MgTe2Zn (Pm)
functional: PBEsol
remark: doubtful: it includes the strain energy of another functional's geometry
configurational energy relative to the ordered Cm structure containing 58% unlike pairs: 4.352 meV per atom

CdO2Zn (Pmc21), P1 configuration, 67% heteroatomic pairs
functional: MACE-MPA-0 (machine-learned potential)
configurational energy relative to the ordered Cm structure containing 58% unlike pairs: -15.00 meV per atom